Simulation summary

## a-SiO2 with an OH site density of 4.1 sites/nm², reaction MoF6 → MoF5* + F* at a full inhibitor layer of acetic acid (bound by AcOH + OH* → C2H3O2* + H2O; 3.4 per nm²), 1.45 nm² supercell
r2SCAN+rVV10 results
remark: not checked against measurements; an unconfirmed saddle; one patch of a glass that a learned potential made; the slab has a lower form
transition-state energy referenced to the reactants at infinite separation: 0.88 eV
barrier height measured from the adsorbed state: 1.41 eV